Simulation summary

We ran PBEsol with a finer k-mesh on r2SCAN+rVV10 geometries on a wurtzite AlN(0001) capacitor with short-circuited W(110) electrodes (8 cation planes thick, bcc W strained to fit the film, abrupt single-domain model, polarized from bottom to top, with one N vacancy in the layer of cation plane 3 from the bottom, one per 42 Å², neutral cell) (remark: not checked against measurements) and found that its uncorrected E_vac relative to N2 at 0 K is 5.30 eV.
We ran LDA on r2SCAN+rVV10 geometries on the short-circuited Ru(0001)/Pca2_1-HfO2(111)/Ru(0001) heterostructure (6 cation planes thick, hcp Ru strained to fit the film, abrupt single-domain model, polarization counted from cubic fluorite, polarized from bottom to top, with one O vacancy just under cation plane 3 from the bottom (by its place in the cubic fluorite), on a site that is fourfold in the bulk, one per 45 Å², neutral cell) (remark: not checked against measurements) and found that its uncorrected E_vac relative to O2 at 0 K is 6.71 eV.